First-principles data

elpasolite GaNaRb2F6; r2SCAN; magnetic moment 0.00 Bohr magnetons per atom
monoclinic MoFe2Na2O5 in C2/m, #12; r²SCAN+U; maximum magnetic moment on an individual atom 3.88 μ_B; volume magnetization μ_0M 0.00 T; magnetic energy difference ΔE = E_other − E_FM (lowest-energy other order) -63 meV per magnetic atom